Simulation summary

crystal; space group; theory; remark; magnetic moment per atom [μB/atom]
CaVSi4O11; Pna21; r2SCAN+U; the magnetic order is undecided; 0.0
B32 InLi; -; DFT-PBEsol; -; 0.0
GaAlO3; Pna21; hybrid DFT (HSE06); -; 0.0
Fe8Sr8O23; I4/mmm, #139; r2SCAN+U; the magnetic order is undecided; 0.7